{"compound": "SnIn2ZnBa", "space_group": "I4mm", "method": "r2SCAN meta-GGA", "mean Bader basin volume (Ba) [Å³]": 28.8, "mean Bader basin volume (Zn) [Å³]": 21.0, "mean Bader basin volume (In) [Å³]": 27.8, "mean Bader basin volume (Sn) [Å³]": 33.7}
{"compound": "GaCa2Ge", "space_group": "Amm2", "method": "r2SCAN meta-GGA", "mean Bader basin volume (Ca) [Å³]": 15.6, "mean Bader basin volume (Ga) [Å³]": 33.6, "mean Bader basin volume (Ge) [Å³]": 36.6}